Calculated properties

formula	system	method	remark	result
the reaction SiI3CH3* → SiI2CH3* + I* on Si-terminated C49-TiSi2(021) (axes a < c < b)	-	optB88-vdW//rev-vdW-DF2	not checked against measurements	reaction energy (each species adsorbed separately) -1.41 eV
substitutional Ge_(1−x)Ga_x (Fd-3m, x = 3.12%, [Ga] = 1.4×10²¹ cm⁻³)	neutral dopants in a periodic supercell, undoped r2SCAN lattice parameters, without SOC, CBM taken at L	LAK on r²SCAN geometries	not checked against measurements	energy of the conduction valley at Γ relative to the band edge (undoped host) 0.032 eV; change on doping in the energy of the conduction valley at Γ relative to the band edge 0.013 eV; energy of the conduction valley at 0.81 of the way from Γ to X relative to the band edge (undoped host) 0.301 eV; change on doping in the energy of the conduction valley at 0.81 of the way from Γ to X relative to the band edge -0.020 eV